PBEsol gives FeMn2MoO6 (space group R3, rhombohedral) (remark: doubtful) a v_t (polycrystal) of 2.397 km s⁻¹ and a Debye characteristic temperature from elastic data of 375.1 K. PBEsol gives HfN2Zn (space group I-42d, tetragonal) a compression modulus of 154 GPa. r2SCAN predicts that Si7Sn (space group P-4m2, tetragonal) ((001) plane strained biaxially by -0.5%) has a calculated E_g of 0.47 eV. TASK gives Ag2BaF8Ti (space group P2/m, monoclinic) ((100) plane strained biaxially by -1.5%) a calculated minimum direct energy gap of 2.353 eV. r2SCAN+D4 predicts that AlAs4In4P (space group Imm2, orthorhombic) (+3% [100] uniaxial strain) has a calculated minimum direct energy gap of 0.592 eV. r2SCAN predicts that Pd2Ta (space group Immm, orthorhombic) ((001) plane strained biaxially by +1.2%) has a largest Ta–ligand distance in the first coordination shell of 2.908 Å and a strain component in the direction normal to (001) of -1.012 %. MACE-MPA-0 (machine-learned potential) predicts that GaLaNi (space group P-6m2, hexagonal) has an elastic constant C11 of 78.86 GPa, an elastic constant C12 of 84.14 GPa, an elastic constant C13 of 54.17 GPa, an elastic constant C33 of 59.06 GPa and an elastic constant C44 of 18.55 GPa. In the lab, AgAlS2 (I-42d) shows a band gap of 3.13 eV (chalcopyrite). WC gives chalcopyrite AgAlS2 (space group I-42d) a calculated minimum direct energy gap of 1.776 eV. r2SCAN gives Al3BP3Sb (space group Pmm2, orthorhombic) an enthalpy of formation of -0.30 eV/atom. r2SCAN predicts that Mn3Si4 (space group I4/mmm, tetragonal) has an enthalpy of formation of -0.20 eV/atom. r2SCAN gives CGe4Si (space group I-4m2, tetragonal) (P = 3 GPa) an average volume per atom of 17.8 Å3/atom. HSE12 predicts that PtSrZn (space group P6_3/mmc, hexagonal) (remark: without LO-TO splitting) has a highest-frequency Γ mode without LO–TO splitting of 190 cm-1.